Q: What does HSE06 + SOC give for Bi4Ba8H2O in I4/mmm?
A: The n_i(300 K) is 4.7e+14 cm^-3, the n_i(600 K) is 1.3e+17 cm^-3 and the n_i(900 K) is 1.4e+18 cm^-3.

Q: What does r2SCAN + SOC give for full-Heusler Fe2NbAl in Fm-3m (remark: The undoped crystal's own electrons and holes change the coefficient by 10 μV/K or more up to 10¹⁸ per cm³ at 600 K and up to 10²⁰ at 900 K, and the second set's often at heavier doping and lower temperature too. Those values hang on the gap, and on giving electrons and holes the same relaxation time)?
A: The n_i(300 K) is 4.4e+14 cm^-3, the n_i(600 K) is 7.6e+17 cm^-3 and the n_i(900 K) is 1.5e+19 cm^-3.

Task: estimate the DFT-HSE06 result for ErTlSe2 in R-3m.
Answer: n_i(900 K) 2.8e+15 cm^-3

Q: What does r2SCAN + SOC give for inverse perovskite Sr3SbN (remark: The undoped crystal's own electrons and holes change the coefficient by 10 μV/K or more up to 10¹⁸ per cm³ at 600 K and up to 10¹⁹ at 900 K, and the second set's often at heavier doping and lower temperature too. Those values, of which some even have their sign reversed, hang on the gap, and on giving electrons and holes the same relaxation time. r2SCAN usually makes a gap too narrow. HSE06 gives these bands a gap of 0.86 eV)?
A: The n_i(300 K) is 5.6e+14 cm^-3, the n_i(600 K) is 2.5e+17 cm^-3 and the n_i(900 K) is 2.7e+18 cm^-3.

Q: What does r2SCAN + SOC give for Ba2Cu2ZrS5 in C2/m (remark: The undoped crystal's own electrons and holes change the coefficient by 10 μV/K or more up to 10¹⁹ per cm³ at 600 K and up to 10²⁰ at 900 K, and the second set's often at heavier doping and lower temperature too. Those values, of which some even have their sign reversed, hang on the gap, and on giving electrons and holes the same relaxation time. r2SCAN usually makes a gap too narrow. HSE06 gives these bands a gap of 0.95 eV)?
A: The n_i(300 K) is 3.4e+16 cm^-3, the n_i(600 K) is 3.1e+18 cm^-3 and the n_i(900 K) is 2.1e+19 cm^-3.

Q: What does r2SCAN + SOC give for La4N2S3 in C2/m?
A: The n_i(900 K) is 1.1e+16 cm^-3.

Q: What does DFT-HSE06 give for tetragonal AgTmTe2?
A: The n_i(900 K) is 9.8e+15 cm^-3.

Task: estimate the r2SCAN + SOC result for ordered In0.5Ga0.5N in I-42d (remark: The undoped crystal's own electrons and holes change the coefficient by 10 μV/K or more up to 10¹⁹ per cm³ at 900 K, and the second set's often at heavier doping and lower temperature too. Those values hang on the gap, and on giving electrons and holes the same relaxation time. r2SCAN usually makes a gap too narrow. HSE06 gives these bands a gap of 1.50 eV).
Answer: n_i(600 K) 1.2e+16 cm^-3 and n_i(900 K) 3e+17 cm^-3

Task: estimate the r2SCAN + SOC result for CdAlSbTe in R3m.
Answer: n_i(900 K) 6.3e+15 cm^-3

Task: estimate the r2SCAN + SOC result for ordered CuIn0.5Al0.5S2 in I-4 (remark: The undoped crystal's own electrons and holes change the coefficient by 10 μV/K or more up to 10¹⁸ per cm³ at 900 K, and the second set's often at heavier doping and lower temperature too. Those values hang on the gap, and on giving electrons and holes the same relaxation time. r2SCAN usually makes a gap too narrow. HSE06 gives these bands a gap of 2.06 eV).
Answer: n_i(900 K) 6.9e+16 cm^-3

Task: estimate the r2SCAN + SOC result for ordered YAgTe1.5Se0.5 in Cm (remark: The undoped crystal's own electrons and holes change the coefficient by 10 μV/K or more up to 10¹⁸ per cm³ at 900 K, and the second set's often at heavier doping and lower temperature too. Those values hang on the gap, and on giving electrons and holes the same relaxation time. r2SCAN usually makes a gap too narrow. HSE06 gives these bands a gap of 1.23 eV).
Answer: n_i(600 K) 6.1e+15 cm^-3 and n_i(900 K) 2.3e+17 cm^-3

Q: What does r2SCAN + SOC give for silver permanganate in P21/c (remark: The undoped crystal's own electrons and holes change the coefficient by 10 μV/K or more up to 10¹⁸ per cm³ at 600 K and up to 10²⁰ at 900 K, and the second set's often at heavier doping and lower temperature too. Those values hang on the gap, and on giving electrons and holes the same relaxation time. r2SCAN usually makes a gap too narrow. HSE06 gives these bands a gap of 1.41 eV)?
A: The n_i(600 K) is 6.1e+17 cm^-3 and the n_i(900 K) is 1.3e+19 cm^-3.

Q: What does r2SCAN + SOC give for Sb2AsS2 in C2/m (remark: The undoped crystal's own electrons and holes change the coefficient by 10 μV/K or more up to 10¹⁸ per cm³ at 600 K and up to 10¹⁹ at 900 K, and the second set's often at heavier doping and lower temperature too. Those values, of which some even have their sign reversed, hang on the gap, and on giving electrons and holes the same relaxation time. r2SCAN usually makes a gap too narrow. HSE06 gives these bands a gap of 0.59 eV)?
A: The n_i(300 K) is 9.1e+15 cm^-3, the n_i(600 K) is 7.5e+17 cm^-3 and the n_i(900 K) is 4.7e+18 cm^-3.

Task: estimate the HSE06 + SOC result for SnBeAsP in I212121.
Answer: n_i(900 K) 1.3e+16 cm^-3

Task: estimate the r2SCAN + SOC result for Sr2RhTaO6 in I4/m (remark: The undoped crystal's own electrons and holes change the coefficient by 10 μV/K or more up to 10¹⁸ per cm³ at 900 K, and the second set's often at heavier doping and lower temperature too. Those values hang on the gap, and on giving electrons and holes the same relaxation time. r2SCAN usually makes a gap too narrow. HSE06 gives these bands a gap of 2.99 eV).
Answer: n_i(900 K) 4.3e+16 cm^-3

Task: estimate the r2SCAN + SOC result for Al2CuAgSe4 in I-42m (remark: The undoped crystal's own electrons and holes change the coefficient by 10 μV/K or more up to 10¹⁸ per cm³ at 900 K, and the second set's often at heavier doping and lower temperature too. Those values hang on the gap, and on giving electrons and holes the same relaxation time. r2SCAN usually makes a gap too narrow. HSE06 gives these bands a gap of 1.68 eV).
Answer: n_i(600 K) 9.6e+14 cm^-3 and n_i(900 K) 6.8e+16 cm^-3

Task: estimate the r2SCAN + SOC result for ZnCa2AsN in P21/m (remark: The undoped crystal's own electrons and holes change the coefficient by 10 μV/K or more up to 10¹⁸ per cm³ at 900 K, and the second set's often at heavier doping and lower temperature too. Those values hang on the gap, and on giving electrons and holes the same relaxation time. r2SCAN usually makes a gap too narrow. HSE06 gives these bands a gap of 1.45 eV).
Answer: n_i(600 K) 5.4e+15 cm^-3 and n_i(900 K) 2.9e+17 cm^-3

Q: What does r2SCAN + SOC give for LuTlS2 in R-3m?
A: The n_i(900 K) is 3e+16 cm^-3.

Q: What does r2SCAN + SOC give for kesterite-type ZnAg2GeS4?
A: The n_i(900 K) is 9e+15 cm^-3.

Task: estimate the r2SCAN + SOC result for PdK2Se2 in Immm (remark: The undoped crystal's own electrons and holes change the coefficient by 10 μV/K or more up to 10¹⁹ per cm³ at 900 K, and the second set's often at heavier doping and lower temperature too. Those values, of which some even have their sign reversed, hang on the gap, and on giving electrons and holes the same relaxation time. r2SCAN usually makes a gap too narrow. HSE06 gives these bands a gap of 1.62 eV).
Answer: n_i(600 K) 2e+16 cm^-3 and n_i(900 K) 1e+18 cm^-3

Task: estimate the HSE06 + SOC result for BeCu2SiSe4 in I-42m.
Answer: n_i(900 K) 2.8e+15 cm^-3

Q: What does HSE06 + SOC give for Al2CaSr2As4 in C2/m?
A: The n_i(600 K) is 2.4e+16 cm^-3 and the n_i(900 K) is 6e+17 cm^-3.

Task: estimate the r2SCAN + SOC result for HgAg2SiO4 in Fmm2 (remark: The undoped crystal's own electrons and holes change the coefficient by 10 μV/K or more up to 10²⁰ per cm³ at 300 K, up to 10²¹ at 600 K and up to 10²¹ at 900 K, and the second set's often at heavier doping and lower temperature too. Those values, of which some even have their sign reversed, hang on the gap, and on giving electrons and holes the same relaxation time. r2SCAN usually makes a gap too narrow. HSE06 gives these bands a gap of 1.09 eV).
Answer: n_i(300 K) 8.2e+18 cm^-3, n_i(600 K) 3.9e+19 cm^-3 and n_i(900 K) 9.1e+19 cm^-3

Q: What does r2SCAN + SOC give for GaYTe3 in Ama2 (remark: The undoped crystal's own electrons and holes change the coefficient by 10 μV/K or more up to 10¹⁸ per cm³ at 600 K and up to 10¹⁹ at 900 K, and the second set's often at heavier doping and lower temperature too. Those values hang on the gap, and on giving electrons and holes the same relaxation time. r2SCAN usually makes a gap too narrow. HSE06 gives these bands a gap of 0.84 eV)?
A: The n_i(300 K) is 3.9e+14 cm^-3, the n_i(600 K) is 1.6e+17 cm^-3 and the n_i(900 K) is 1.8e+18 cm^-3.